Computed values

Calculations on W4Al11 (P-1, triclinic) with r2SCAN yield a plasma frequency ω_p of 2.59 eV, a square root of the mean-square Fermi velocity of 3.62 ×10⁵ m/s, a product of electrical resistivity ρ and carrier mean free path λ of 29.5 ×10⁻¹⁶ Ω m², an ω_p,min of 1.83 eV, a largest intraband plasma frequency of 3.04 eV and a ρλ product along the best axis of 23.3 ×10⁻¹⁶ Ω m².
With r2SCAN, we obtain for Ag4Ru6O19 (I23) a plasma frequency ω_p of 1.09 eV, a square root of the mean-square Fermi velocity of 1.12 ×10⁵ m/s, a product of electrical resistivity ρ and carrier mean free path λ of 50.2 ×10⁻¹⁶ Ω m² and a current spin polarisation P of -12 %.
Calculations on Zr3Ta2C5 (R-3m, rhombohedral) with r2SCAN yield a plasma frequency ω_p of 5.02 eV, a square root of the mean-square Fermi velocity of 6.83 ×10⁵ m/s and a product of electrical resistivity ρ and carrier mean free path λ of 14.1 ×10⁻¹⁶ Ω m².
Calculations on SrPt3Ag2 (P6/mmm, hexagonal) with r2SCAN yield a plasma frequency ω_p of 4.35 eV, a square root of the mean-square Fermi velocity of 6.74 ×10⁵ m/s, a product of electrical resistivity ρ and carrier mean free path λ of 18.7 ×10⁻¹⁶ Ω m², an ω_p,min of 4.06 eV, a largest intraband plasma frequency of 4.49 eV and a ρλ product along the best axis of 17.2 ×10⁻¹⁶ Ω m².